Simulation summary

monoclinic ZnHg₂Cs₂GeTe₆ (#15), temperature: 300 by Boltzmann equation in PET-MAD, on a structure that the potential relaxed and DFT didn't -> wave-like tunneling fraction of κ_L at room temperature from the Boltzmann transport equation with a machine learning potential 35.00 %, relative weight of the four-phonon channel in the scattering of phonons that carry heat, from MLIP-based Boltzmann transport at room temperature 12.0 %, κ-weighted median phonon MFP (MLIP, BTE, 300 K) 26.5 nm, BTE-calculated a-axis lattice thermal conductivity κ_L at room temperature using a machine learning potential (MLP) 0.34 W/(m·K), b-axis lattice thermal conductivity at room temperature (machine-learned interatomic potential, phonon BTE) 0.32 W/(m·K), lattice thermal conductivity along the c axis at room temperature (BTE, MLIP) 0.22 W/(m·K)
monoclinic YSr₂Sb₃Te₈ (#12) by r²SCAN+rVV10 -> low-frequency dielectric constant 64.4
rhombohedral SiTe₂ (#166), spin-orbit: if heavy by Eliashberg theory (on r²SCAN's linear response, with PBEsol's spin-orbit correction) -> T_c (isotropic Migdal–Eliashberg) 5.2 K, anisotropic Eliashberg T_c (r2SCAN, with any spin-orbit correction) 5.8 K, dimensionless e-ph coupling constant 0.93, logarithmic average phonon frequency ω_log in r2SCAN, including any spin-orbit correction 9.3 meV, r2SCAN electronic specific heat coefficient γ, including any spin-orbit correction 7.37 mJ/(mol K²), clean-limit London penetration depth (r2SCAN, with any spin-orbit correction) 85 nm
orthorhombic MgScB₄ (#51) by isotropic Eliashberg theory in r²SCAN -> T_c (iso. Eliashberg, r2SCAN) 0.0 K
trigonal IrK₂C₂ (#164) by r2SCAN meta-GGA -> atomic volume 24.4 Å³/atom
cubic Hf₃N₄ (#220), temperature: 300, carriers: electrons, doping: 19 by r2SCAN meta-GGA -> calculated electronic band gap of the bands employed 1.35 eV
rhombohedral IrReY₂BaH₁₂ (#160) by HSE06 hybrid DFT -> calculated VBM–CBM gap 1.93 eV
orthorhombic NiRb₅O₄ (#61) by r²SCAN+U -> bulk modulus B 25 GPa
tetragonal SnPtO₄(210) surface (#113) by r2SCAN meta-GGA (remark: may be polar) -> specific surface energy 1.79 J/m2
orthorhombic Sn₂ZrO₆ (#29) by a fit to the RPA's screening (on r²SCAN's bands) -> screening parameter 1.43 Å⁻¹
Tl2NiGeO6 (P21/c) by r²SCAN+U -> net magnetic moment μ 0.00 μB per atom
Mg2SnSiN4 (I-42m) by r2SCAN meta-GGA -> shear modulus of elasticity 87 GPa, E 221 GPa